optB88-vdW run on LiIn2Ag (P4/mmm) (remark: doubtful: it includes the strain energy of another functional's geometry) finished: mixing energy relative to LiAg3 and LiIn3 in the Pm-3m structure = 8.317 meV atom⁻¹